Compound & Space group & Functional & Remark & Energy of mixing from LaAgS2O8 and LaAgSe2O8 in the P-3m1 structure [meV/atom] \\
\hline
LaAgSeSO8 & P3m1 & ωB97X & doubtful: it includes the strain energy of another functional's geometry & 6.997 \\